At the r²SCAN+rVV10 level, the short-circuited Ru/wz-AlN/Ru heterostructure with all layers (0001)-oriented (8 cation planes thick, hcp Ru strained to fit the film, abrupt single-domain model, with 1 N added for each outermost cation at its top interface, polarized away from the top interface) (remark: not checked against measurements) shows an out-of-plane electric field E_film (negative if opposed to the polarization P) of -0.6 MV/cm. At the PBEsol on r²SCAN+rVV10 geometries level, a shorted metal-ferroelectric-metal structure of Pca2_1 Hf0.5Zr0.5O2(001) with W(110) as top and bottom electrodes (8 cation planes thick, ordered alloy, bcc W strained to fit the film, abrupt single-domain model, polarization counted from cubic fluorite, with W in place of all the outermost cations and 1 O added for each outermost cation at its top interface, polarized away from the top interface) (remark: not checked against measurements; the film became distorted at an interface) shows an out-of-plane electric field E_film (negative if opposed to the polarization P) of -2.4 MV/cm.